fluorine substituting for oxygen in amorphous gallium zinc oxide with Ga:Zn = 1:2, O site with d(O–Ga) = 1.85 Å and d(O–Zn) = 2.01, 2.01, 2.10 Å in the defect-free cell by HSE06 (relaxed in HSE06) (remark: a learned potential made the glass; not checked against measurements; one site in one model; may include the glass's own relaxation) -> trap depth E$_c$ − E$_t$ (-/+) 0.04 eV
reaction Mo((CH$_3$)$_3$CN)2(N(CH$_3$)$_2$)2* → Mo((CH$_3$)$_3$CN)2(CH$_3$NCH$_2$)(N(CH$_3$)$_2$)* + H* on Mo(321) precovered with 9.0 NH per nm², surface cell area 1.67 nm² by harmonic transition-state theory on RPBE//rev-vdW-DF2 (remark: the layer rearranges into a higher form than its reference, and a lower one may exist; the search may have missed a lower arrangement of the layer; any barrier to entering the layer is left out; may be too fast, as any rise to the separated fragments isn't counted) -> base-10 logarithm of the reaction probability per incident gas molecule at 300 °C, if not blocked by the layer -20.2
GaP (F-43m), Mn on Ga's site at the coherent twin boundary on (111), a rotation twin, charge -1, relative to its site in the bulk on the polar fault's lower-energy side by HSE06 on r2SCAN geometries (VASP) (remark: not checked against measurements; uncertain by about 0.005 eV from the potential step across the fault) -> segregation energy E$_{seg}$ (negative if favourable) in locally hexagonal stacking, 1.2 Å from the fault centre on the anion-face side -0.022 eV, segregation energy in a cubic-stacked layer 2.0 Å from the fault centre towards the cation face -0.005 eV
the reaction MoO2Br* → MoO2* + Br* on Si-terminated Mo5Si3(110) by harmonic transition-state theory on RPBE//rev-vdW-DF2 (remark: no saddle, and the path may rise further) -> log10 of the forward rate constant in s⁻¹ at 200 °C 12.6, log10 of the forward rate constant in s⁻¹ at 300 °C 12.7, log10 of the forward rate constant in s⁻¹ at 400 °C 12.7, log₁₀(k_−1/s⁻¹), reverse step, per site with θ = 1 for each reacting adsorbate, T = 300 °C 9.4
magnesium cadmium telluride Mg$_3$CdTe$_4$ (P-43m, no. 215), Ag$_\text{Cd}$, ordered alloy, elemental reference states for all atomic chemical potentials by HSE06 (remark: not checked against measurements) -> defect formation enthalpy with the Fermi energy at midgap 1.06 eV, favored charge state for the Fermi level at the gap center -1 e, E$_f$(q = 0, E$_F$ = E$_{VBM}$) 1.91 eV, E$_f$(q = -1, E$_F$ = E$_{VBM}$) 2.44 eV
rock-salt MgO with 2 Al for Mg and 2 Li for Mg in 16 formula units, lowest arrangement found, stress-free, space group P4/mmm, pseudocubic axes a ≤ b ≤ c, single domain at 0 K and fixed strain by LDA (remark: the same calculation in r2SCAN+rVV10 missed its lab check; r2SCAN+rVV10 misses the rise in permittivity seen in real (Be,Mg)O films) -> directionally averaged static relative permittivity ε$_r$ 12.0, zero-frequency relative permittivity along a 14.0, static permittivity ε$_b$ 11.0, static dielectric tensor component ε$_{cc}$ 11.0
F⁻-induced Si–N bond scission in SiF$_3$-NHSiF$_3$ (a cluster representing silicon nitride) in water, 3 added explicit waters, c(etchant) = 1 mol/L, along the associative path by PBE0-D3(BJ)/SMD//B3LYP-D4 (remark: this method missed its lab check; ωB97M-V's Si-N barriers are far below those from measured etch rates) -> Gibbs energy of activation at 25 °C taken as the largest increase from the reactants or any preceding minimum 52.7 kJ/mol, log10 of the pseudo-first-order Eyring rate constant per bond in s⁻¹ at 25 °C and 1 mol/L etchant 3.6
reaction Zr(CH3CH(CH2)CH3)I3* → Zr(CH3C(CH2)CH3)I3* + H* on Al-terminated D023-ZrAl3(110) by rev-vdW-DF2 (remark: this method puts whole depositions too far uphill) -> energy of reaction with all species adsorbed separately 0.02 eV
elementary step Si$_3$H$_8$* ⟶ SiH$_3$SiH$_2$* + SiH$_3$* on NiSi$_2$(111) (Si termination) precovered with 5.2 CH$_2$CHCH$_2$/nm², surface cell area 1.15 nm² by harmonic transition-state theory on optB88-vdW//rev-vdW-DF2 (remark: the same calculation in rev-vdW-DF2 missed its lab check on clean surfaces' barriers; the layer has a lower arrangement that the search missed; the surface itself rearranges; the search may have missed a lower arrangement of the layer; no saddle, and the path may rise further) -> base-10 logarithm of the reaction probability per incident gas molecule at 300 °C, if not blocked by the layer -21.9
molybdenum silicide Mo$_3$Si (Pm-3n, no. 223), diffusion of interstitial boron, p(B$_2$H$_6$) = p(H$_2$) = 1 bar, assuming a dilute solution and no compound formation by PBEsol + harmonic transition-state theory on rescaled r2SCAN geometries and vibrations (remark: not checked against measurements) -> log10 permeability in atoms/(m·s) at 100 °C -20.5, log10 permeability in atoms/(m·s) at 400 °C 1.0, log10 permeability in atoms/(m·s) at 800 °C 11.1
zinc-blende BP, H$_\text{P}$, q = -1, spin 1/2, with off-center relaxation of H, phonon-electron scattering omitted by PBEsol (partly with r2SCAN force constants) + T-matrix and Boltzmann transport (remark: the same calculation in r2SCAN missed its lab check on dopants that give free carriers; leaves out scattering by the defect's spin or reorientation; rough, as it's largely extrapolated to long waves; from a small supercell, whose images affect the defect strongly) -> κ$_{ph}$ (T = 300 K, n$_{def}$ = 1 × 10²¹ cm⁻³) 37.5 W m-1 K-1
surface reaction Al(CH$_3$)$_3$F_ads → Al(CH$_3$)$_3$_ads + F_ads on single-crystal Pt(111) by harmonic transition-state theory on RPBE//rev-vdW-DF2 (remark: a bond is so stretched that an adsorbate may be little more than its pieces) -> log10 of the forward rate constant in s⁻¹ at 200 °C -3.6, log10 of the forward rate constant in s⁻¹ at 300 °C -0.8, log10 of the forward rate constant in s⁻¹ at 400 °C 1.2